Simulation summary

compound  space group  system  functional  remark  highest-frequency Γ mode without LO–TO splitting [cm^-1]
Ba-Ca-Cd compound BaCa₄Cd  #123  (001) in-plane biaxial strain of +3%  DFT (r2SCAN)  without LO-TO splitting  175
Rh2PdZn3  P4/mmm  at 4 GPa  PET-OMAD-S (machine-learned potential)  without LO-TO splitting  237
cadmium tin sulfide CdSnS₂  #166  -  PET-OMat-S (machine-learned potential)  without LO-TO splitting  229
CrWN2  Pmm2  -  DFT (r2SCAN)  without LO-TO splitting  652